When an In atom (with a share of the trapped electrons; neighbours O at 2.10, 2.16, 2.27 and 2.47 Å; nearest metal Zn at 2.61 Å; 3.24 Å from the defect) at interstitial H (charge -1; as a hydroxyl; nearest metals In at 2.7 Å, In at 2.8 Å, In at 2.9 Å, In at 3.0 Å and Zn at 3.1 Å) in non-crystalline In–Ga–Zn oxide with [In]:[Ga]:[Zn] = 3:1:1 is calculated with r2SCAN (remark: a learned potential made the glass; metals trap two of the electrons, and in HSE06 such forms are almost never as stable as charge +1; includes a lasting rearrangement of the glass), the s-electron gain inside the atomic sphere vs. the same atom with no defect is 0.15.
When a C atom (in C6H16NSi; bonded to 3 H and C; one of 4 alike) of reacted SiH3(NiPr2) (split into C6H16NSi (on O) and H (on Mo)) on Mo(110)-(2×1) with 0.5 ML of O in threefold hollow sites (areal coverage of 0.89 per square nanometer) is calculated with PBEsol ΔSCF on r²SCAN+rVV10 geometries (remark: not checked against measurements; other products may be lower; the hole is probably overscreened in this small cell), the C 1s core-electron binding energy shift (ΔCEBE) from C attached to 3 H and another C in an isolated SiH<sub>3</sub>(NiPr<sub>2</sub>) molecule, with the adsorbate-free slab's work function added is 0.07 eV.
When the TaF<sub>4</sub> + HF abstraction channel of the gas-phase H + TaF<sub>5</sub> reaction is calculated with PBE0-D3(BJ)//ωB97X-D3(BJ) (remark: the same calculation in ωB97M-V missed its lab check on transition metals' reaction enthalpies; strong spin-orbit coupling is left out), the ΔH<sub>r</sub>(T = 298 K) is 13.7 kJ/mol.
We ran r2SCAN on an O atom (bonded to 4 In; 2.70 Å from the defect) at interstitial H (charge -1; as H on metal; nearest metals In at 1.8 Å, In at 1.9 Å, Zn at 2.9 Å, In at 3.0 Å and Zn at 3.4 Å) in In-Zn-O in the amorphous phase (In:Zn at. ratio 2:1) (remark: not checked against measurements; a learned potential made the glass; usually not the lowest form at this charge; without the cell's charged background, about 0.2 eV higher per unit of positive charge; with the core hole its sign may differ) and found that its initial-state contribution to the O 1s binding energy shift from the average over O atoms in the defect-free film is 0.25 eV and its initial-state O 1s core-level binding energy shift relative to the same atom in the defect-free structure is -0.02 eV.